Simulation summary

Calculations on the band of the C-C stretch of CH bonded to two C and Ru (mixed with the bend of CH bonded to two C and Ru; the lower in wavenumber of 2 such; 2 modes per cell) at the reacting site after the step O-H* + Ru(EtCp)(dmpd) → O-Ru(EtCp)* + Hdmpd (dmpd = 2,4-dimethylpentadienyl) on alpha-cristobalite SiO2 (101) surface carrying 4.9 × 10¹⁴ single silanols/cm² (A_cell = 1.6 nm²) with PBEsol (remark: not checked against measurements; the product may have lower forms; rough, from few k-points) yield an in-plane infrared intensity Ix + Iy per cell of 9.5 km/mol. Calculations on a Ga atom (bonded to 4 O at 1.84 to 1.90 Å) in amorphous mixed oxide of indium, gallium and zinc in the atomic proportions 3:1:1 (pristine, quenched model 2) with LAK on r2SCAN geometries (remark: such values missed their lab check; a learned potential made the glass) yield a ⁷¹Ga quadrupolar coupling constant C_Q of -13.7 MHz. With ωB97M-V//ωB97X-D3(BJ), we obtain for the gas-phase dissociative ionization e⁻ + AlH(tBu) → Al(tBu) + H⁺ + 2 e⁻ (remark: not checked against measurements) an Eth (thermochemical, 0 K) of 15.33 eV. With r2SCAN, we obtain for a pair made of an interstitial H atom and a Hf-site vacancy in HfO4Zr (space group Pc) (polar orthorhombic phase, Hf and Zr in alternate (001) planes, charge -3, C1 symmetry, local vibrational mode: the highest of 2, mainly a stretch of O-H) a harmonic vibrational frequency of 3711 cm-1, a wavenumber ν̃ in the harmonic approximation for ²H on the defect's H site of 2702 cm-1 and a ¹⁸O-labelled mode wavenumber in the harmonic approximation (label replacing one ¹⁶O at 0.97 Å from the H of the defect) of 3699 cm-1. Calculations on the reaction Rh(Me-amd)(CO)2* → Rh(CO)2* + Me-amd* on Rh(111) (Me-amd: N,N'-dimethylacetamidinate) with harmonic transition-state theory on r2SCAN+rVV10//rev-vdW-DF2 (remark: the same calculation in rev-vdW-DF2 missed its lab check on barriers; the slab's lower magnetic state isn't used) yield a log₁₀ of the forward rate constant kf (s⁻¹) at 200 °C of 9.4, a log₁₀ of the forward rate constant kf (s⁻¹) at 300 °C of 9.9, a log₁₀ of the forward rate constant kf (s⁻¹) at 400 °C of 10.3, a lg(k_rev/s⁻¹) at 300 °C, site-normalised, unit coverages of 8.7 and a log10 of the reaction probability per incident gas molecule at 300 °C of 0.0. Calculations on a C atom (in CH3Ga; bonded to 3 H and Ga) of reacted GaMe3 (split into CH3Ga (on Co) and 2 × CH3 (on Co)) on bare Co(0001) surface (surface coverage 1.19 nm⁻²) with r2SCAN on r2SCAN+rVV10 geometries (remark: other products may be lower) yield a ground-state Bader charge of C of -0.47 e. With scalar-relativistic r2SCAN, we obtain for an isolated pair of neutral Na and Ti atoms (lowest electronic state found) an energy of the next electron configuration found above the lowest at 1.8 Å separation of 0.62 eV, an energy of the next electron configuration found above the lowest at 2 Å separation of 0.40 eV, an energy of the next electron configuration found above the lowest at 2.2 Å separation of 0.23 eV, an energy of the next electron configuration found above the lowest at 2.4 Å separation of 0.13 eV and an energy of the next electron configuration found above the lowest at 2.6 Å separation of 0.06 eV. With r2SCAN with semicore states, we obtain for a Ga atom (bonded to 4 O at 1.81 to 1.89 Å) (the lower in coupling of 2 such) in amorphous mixed oxide of indium, gallium and zinc in the atomic proportions 1:3:2 (pristine, quenched model 7) (remark: such values missed their lab check; a learned potential made the glass) a ⁷¹Ga quadrupolar coupling constant C_Q of -7.4 MHz. Calculations on the reaction SnH2Cl⁺(g) → SnHCl(g) + H⁺(g) with ωB97M-V//ωB97X-D3(BJ) (remark: not checked against measurements) yield a D(0 K) of 7.23 eV. Calculations on a free-standing 0.83 nm diameter [001] nanowire of Al2Cu (space group I4/mcm) (Al12Cu6 per period, 18 atoms in total) with PBEsol on rescaled r2SCAN geometries (remark: not checked against measurements) yield a per-atom excess energy E_exc vs. bulk (0 K) of 0.672 eV/atom and a (E − E_bulk)/A at 0 K (A the nominal surface area) of 1.54 J/m^2. With ωB97M-V//ωB97X-D3(BJ), we obtain for the gas-phase dissociation GaMe2(OEt)⁺ → GaMe2 + OEt⁺ (rearranged) (remark: not checked against measurements) a D(0 K) of 1.63 eV. With r2SCAN on r2SCAN+rVV10 geometries, we obtain for reacted O3 (split into OH (with H from the slab, on Si) and HO2 (with H from the slab, on Si)) on 4H-SiC(0001) with a full monolayer of hydrogen atop the surface silicon atoms (surface coverage 1.02 nm⁻²) (remark: other products may be lower) a ΔE_vac relative to the adsorbate-free surface of -0.10 eV. With RPBE on rescaled r2SCAN geometries, we obtain for a free-standing 1.76 nm thick (11-20) film of NTa (space group P-6m2) (thickness of 12 atomic planes) a maximum atomic magnetic moment of 0.35 μB, a minimum local magnetic moment (negative if antiparallel to the largest) of 0.00 μB and a Σμ_i over all atoms in the 24-atom cell of 0.90 μB. With ωB97M-V/SMD//B3LYP-D4, we obtain for the reaction of H3PO4 with Si(NH2)3–NHBH2 (model compound for SiBN) that cleaves the Si–N linkage in aqueous solution (with 3 extra explicit water molecules and 1 M etchant, via an associative route) (remark: this method missed its lab check; probably overstates the barrier, as another protonated group would leave first; ωB97M-V's Si-N barriers are far below those from measured etch rates) a gas-phase electronic energy component of the Gibbs free energy of activation at 25 °C of 205.1 kJ mol⁻¹, a solvation contribution to the Gibbs free energy of activation (implicit solvent, 25 °C) of -94.6 kJ mol⁻¹, a vibrational zero-point term in the activation Gibbs energy at T = 25 °C of -12.1 kJ mol⁻¹, a thermal enthalpy contribution to ΔG‡ at 25 °C of -1.4 kJ mol⁻¹ and a −TΔS‡ at 25 °C of 2.4 kJ mol⁻¹. With HSE06 on r2SCAN geometries, we obtain for an In atom (bonded to 6 O; 3.56 Å from the defect) at an O vacancy holding one H (charge +1; as H on metal; the missing O was bonded to 1 In, 1 Ga and 2 Zn; nearest metals Ga at 2.0 Å, Zn at 2.2 Å, Zn at 2.4 Å, In at 3.0 Å and Ga at 3.1 Å) in InGaZnO4 in the amorphous phase (remark: such values missed their lab check, which had only other elements; a learned potential made the glass) a ¹¹⁵In nuclear quadrupole coupling constant (C_Q) of -110 MHz. With r2SCAN+rVV10, we obtain for Hf0.5Zr0.5O2 with the monoclinic P21/c structure, Cd acceptors on 6.25% of the cation sublattice, O-site vacancies (3.12%) providing charge compensation (stress-free, Hf15Zr15Cd2O62 SQS supercell, one configuration) a CN_eff(O) of 3.4 and a mean bond length around O of 2.133 Å. With r2SCAN, we obtain for Ru substituting for Al at the Σ3 (111)[1-10] symmetric tilt grain boundary in IrAl with the CsCl structure (one impurity atom per 0.62 nm²) (remark: not checked against measurements; the fracture surfaces are metastable) a change in ideal work of separation per segregant atom, Rice-Wang thermodynamic model, segregant remaining at its as-fractured site (negative if embrittling) of 0.67 eV, a W_sep(segregated) − W_sep(clean), as-cleaved solute position of 0.17 J/m^2 and a FS segregation energy of the solute from a substitutional site in bulk IrAl, solute remaining at the site exposed by cleavage (negative = bound) of -0.85 eV. Calculations on a pair made of an interstitial H atom and La at the Hf position in baddeleyite-type HfO2 (total spin moment of 1 μB in the +1 charge state and 0 μB in the 0 charge state, with a metastable structure in the 0 charge state) with HISS (remark: the host also self-traps holes; such values missed their lab check) yield a vertical excitation energy from the VBM to the defect level, initial charge state +1 of 2.71 eV. With ωB97M-V//ωB97X-D3(BJ), we obtain for the gas-phase dissociation CoCl2(OMe2)⁻ (in loosely held pieces) → CoCl(OMe2)⁻ (as loosely held pieces) + Cl (remark: not checked against measurements) a D(0 K) of 5.32 eV. Calculations on PtSi(011) (Si termination, axes b < a < c) with a NH adlayer (lateral cell area: 1.58 nm²) with RPBE//rev-vdW-DF2 (remark: not checked against measurements; the surface itself rearranges; at best metastable in rev-vdW-DF2; lies above a mixture of thinner and denser layers in rev-vdW-DF2; may be far too high, as forms that rebuild the surface were set aside) yield an average formation energy per adsorbate at a coverage of 12.7 nm⁻², relative to gas-phase NH3 and H2 of 0.91 eV. With B2GP-PLYP-D3(BJ)//ωB97X-D3(BJ), we obtain for the unimolecular decomposition of SnF2Cl(g) to SnF2(g) and Cl(g) (remark: not checked against measurements) a D_0 of 1.46 eV. Calculations on the ligand transfer F* + SiCl2(CH3)2 → Cl* + SiFCl(CH3)2, which hands Cl to a top Al atom (originally bonded to 4 F and 2 O) on amorphous AlOF (1.39 nm² cell) with HSE06-D3(BJ)//r2SCAN+rVV10 (remark: not checked against measurements; one site of one small amorphous model; the starting site has a lower form) yield a reactant adsorption energy before reaction (negative means binding) of -0.90 eV, a reaction energy at infinite separation of both reactants and products of -0.18 eV, a ΔE from separated reactants to adsorbed products, prior to desorption of -1.35 eV and an energy of the desorbed gaseous product relative to its adsorbed state of 1.17 eV. With DD-r2SCAN, we obtain for Se at the N position in beta-N4Si3 (at the N site with 3 Si neighbors (average distance 1.74 Å), spin moment 1 μB in the -2 charge state and 0 μB in the -3 charge state) (remark: it has rearranged away from the named sites; one charge is never the lowest (negative U); such values missed their lab check) a vertical transition energy for radiative electron capture, initial charge state -2 of 0.70 eV, a vertical photoionisation energy for electron release from charge state -3 of 3.31 eV, a vertical emission energy for radiative hole capture at charge state -3 of 3.64 eV and a vertical excitation energy from the VBM to the defect level, initial charge state -2 of 6.25 eV. Calculations on a pair made of an interstitial H atom and a P-site vacancy in zinc-blende InP (charge 0, atom: In with 1 H at 2.01 Å and 3 P at 2.53 to 2.60 Å, 2.0 Å from the defect) with PBEsol ΔSCF on r2SCAN geometries (remark: such values missed their lab check, which had only other elements; one k-point can split like atoms by about 0.3 eV) yield an In 3d core-level binding energy shift from the defect-free crystal of 0.24 eV. Calculations on an interstitial C atom in α-Al2O3 (total spin moment of 0 μB in the +4 charge state and 1 μB in the +3 charge state, with a metastable structure in the +3 charge state) with HISS + one-dimensional multiphonon theory with HSE06 coupling (remark: the same atoms are lower as another defect; an unsure charge correction; from an extrapolated curve; near or past the s-wave limit, so it only shows fast capture; such values missed their lab check badly, and real capture can be far faster) yield a direct multiphonon-emission cross section for conduction-band electron capture at room temperature, q = +4 of 9e-13 cm². Calculations on acetylacetone (enol) adsorbed on bare (100) face of TiN (slab cell with a surface area of 1.16 nm²) with optB88-vdW//r2SCAN+rVV10 (remark: not checked against measurements) yield an adsorption energy of the intact molecule, negative when bound of -1.95 eV. With ωB97X-D3(BJ), we obtain for gaseous Al(CH3C(CH3)O)(CH3)2 a dipole moment of 0.88 D. With HSE06, we obtain for interstitial O in amorphous In-Ga-Zn oxide (In:Ga:Zn = 10:1:1) (at a site where it rests at charge 0 as a peroxide ion, with O bonded to In at 2.13 Å, In at 2.20 Å, and O bonded to In at 2.14 Å, In at 2.29 Å, In at 2.47 Å) (remark: a learned potential made the glass; not checked against measurements, and a related check on crystals missed; the RPA puts such levels lower in energy; one site in one model) a charge-state transition level (0/2-) under the CBM of 0.75 eV. With HSE06 (relaxed in HSE06), we obtain for interstitial H in amorphous In-Ga-Zn-O with an In:Ga:Zn atomic ratio of 2:3:1 (averaged across sites, EF at the CBM, relative to half the H2 energy) (remark: a learned potential made the glass; not checked against measurements; some of its traps are shallow in r2SCAN, and may ionise in a larger cell) a defect formation energy, q = -1 of 0.56 eV. With r2SCAN+rVV10, we obtain for the etch step (*Si)2(*SiF)SiF → the surface without it + SiF2(g) (SiF2 leaving, with its neighbour's F) on silicon (100)-(2×1) with a single fluorine on each dimer atom (A = 1.18 nm² per surface cell) (remark: the saddle covers only part of the step) a ΔZPE of the barrier of -0.04 eV. Calculations on the gas-phase reaction GeMeF3 → GeF3 + Me with a collision-limit estimate on r2SCAN-D4//PBE0-D3(BJ) (remark: not checked against measurements) yield a maximum possible log10 k∞ at 200 °C, k∞ in s⁻¹ of -18.4, a maximum possible log10 k∞ at 300 °C, k∞ in s⁻¹ of -12.0 and a maximum possible log10 k∞ at 400 °C, k∞ in s⁻¹ of -7.5. Calculations on an O vacancy with added 2 H near the interface of amorphous Al2O3 on amorphous SiO2 (0.6 Å into the amorphous Al2O3 from interface 1) with HSE06 (remark: one site in one model; a lower structure may be missing; includes a wider rearrangement of the stack; not checked against measurements) yield an energy released on binding 2 free H atoms at constant charge +2 of 5.81 eV.